Calculated properties

TiWCr2N2 (space group P4mm) / PBEsol / DOS within ~0.4 eV of EF 0.428 states/eV per atom
Ca5Ge3 (space group I4/mcm), Al-on-Ge substitution (Al_Ge) (9-fold site), site fraction 1/12 / PBEsol / DOS within ~0.4 eV of EF 0.490 states/eV per atom
Y2SiS (space group I41/amd), Cl substituting for S, 25% Cl / r²SCAN / DOS within ~0.4 eV of EF 0.176 states/eV per atom
EuAl2Ge2 (space group P-3m1), neutral Al-on-Ge antisite defect (Al_Ge), 30-atom simulation cell / HISS / DOS within ~0.4 eV of EF 0.157 states/eV per atom / spin polarization near the Fermi level 25.55 % / total spin moment per cell 41.45 Bohr magnetons / max. atomic spin moment ms 6.923 Bohr magnetons
TaW3S4Se4 (space group Pmm2), Sb substituting for Se (next to 3 W), 1 in 8 / LDA / DOS within ~0.4 eV of EF 0.450 states/eV per atom
TiAl2 (space group I41/amd) / rev-vdW-DF2 / DOS within ~0.4 eV of EF 0.454 states/eV per atom
Cu2SiTe3 (space group Cm) / r²SCAN / DOS within ~0.4 eV of EF 0.157 states/eV per atom
LaYZnAl (space group F-43m) / AM05 / DOS within ~0.4 eV of EF 0.788 states/eV per atom